Formula & Symmetry & System & Theory & Remark & Result \\
\hline
Al3Au8CoTi4 & No. 123 & at 8 GPa & r2SCAN & - & mean atomic volume 15.6 Å³/atom \\
ZnBa2O3 & No. 164 & - & LDA & doubtful & conduction-band effective mass 0.62 m0 \\
GeF4 & C2/c & - & GW (G₀W₀@r²SCAN) & - & calculated smallest valence-to-conduction band gap at the same k-point 10.72 eV \\
Zr3SrBaO8 & No. 8 & - & PBEsol & - & static k value 17.3 \\
Pt2NbSe6 & No. 12 & - & rev-vdW-DF2 & - & density of states within about 0.2 eV of the Fermi energy 0.612 states/eV per atom \\
anti-CdI2-type Ti2O & P-3m1 & -3% uniaxial strain along [1-100] & HSE06 & - & calculated band gap 0.00 eV \\
Au3Ca4Sb & No. 139 & - & PET-MAD-S 1.6 (machine-learned potential) & - & enthalpy of formation -0.91 eV per atom \\
Ru3Mo2 & No. 156 & ε = +1.5% along [0001], all other strain components zero & r2SCAN & - & density of states within about 0.2 eV of the Fermi energy 0.904 states/eV per atom; ΔE vs. the undeformed cell 5.162 meV/atom; tension-positive uniaxial stress 7.790 GPa \\
C14H24N2NiO15P4 & No. 15 & (001) plane strained biaxially by +2%, remaining dimensions unchanged & N12-SX & - & calculated band gap 4.03 eV \\
MgBeCd4S6 & Cm & - & HSE06 & - & mean atomic volume 22.7 Å³/atom \\
Al6Zn6ScY2 & No. 69 & uniaxially strained by +1.2% along [001] & r²SCAN+rVV10 & - & density of states within about 0.4 eV of the Fermi energy 0.266 states/eV per atom; ΔE vs. the undeformed cell 1.167 meV/atom; tension-positive uniaxial stress 1.580 GPa \\
Sc2TlRbS4 & No. 187 & - & PBEsol & - & hole effective mass (harmonic mean over directions) 0.654 m0 \\
Na2O8IBr & No. 119 & - & PBEsol & - & mean atomic volume 15.7 Å³/atom \\
ordered Cd0.2Hg0.8Se & No. 82 & - & PBEsol & without LO-TO splitting & ω_max(Γ) 184 1/cm \\
Co6BaAs2 & No. 123 & (001) plane strained biaxially by +2.4%, remaining dimensions unchanged & PBEsol & - & total magnetic moment per atom 0.86 μ_B/atom \\
HgCsN3O6 & No. 146 & -1.5% isotropic strain within the (0001) plane & TASK & - & calculated band gap 1.63 eV \\
TaNa2Br6 & No. 225 & - & PBEsol & - & enthalpy of formation -1.22 eV per atom \\
Cu4Ge2SeSTe4 & No. 8 & - & LDA & doubtful: it includes the strain energy of another functional's geometry & enthalpy of formation -0.11 eV per atom \\
Ge2H12B2N2 & No. 14 & at 3 GPa & evGW0@PBEsol & - & calculated band gap 5.58 eV \\
W3MoS8 & P-6m2 & - & GFN1-xTB (tight binding) & doubtful: it relaxed to a cell whose proportions differ from the given one's by over 8% & mean atomic volume 17.1 Å³/atom \\
Te2SeSO8 & No. 8 & uniaxially strained by -1.6% along [100] & r2SCAN & - & conduction-band effective mass 0.56 m0 \\
Co2Zn2SnSi & Amm2 & - & PBEsol & - & density of states within about 0.2 eV of the Fermi energy 0.626 states/eV per atom \\
NiCoAs & No. 129 & - & LDA & doubtful: it includes the strain energy of another functional's geometry & enthalpy of formation -0.32 eV per atom \\
CuPN2 & I-42d & -1.2% biaxial strain in the (001) plane & r2SCAN & - & strong-absorption onset (α = 10 μm⁻¹) 3.519 eV; optical reflectivity at a wavelength of 589 nm 19.19 %; RI at 589 nm 2.559; extinction coefficient k at 589 nm 0.000; RI at 193 nm 2.227; extinction coefficient k at 193 nm 0.992 \\